Formula, System, Theory, Remark, "Cu 2p3/2 BE (vs. E_F, one-point calibration to experiment) [eV]", Cu 2p3/2 relative binding energy (substrate line set to zero) [eV]
bare Cu(111), "surface Cu atom (bonded to 9 Cu, and to C of the adsorbate; level with the adsorbate-free surface's top heavy atom; one of 3 alike) beside intact adsorbed CN, coverage 1.14 per nm²", RPBE ΔSCF on r2SCAN+rVV10 geometries, "its lab check passed, but had no case like this", 932.80, -0.01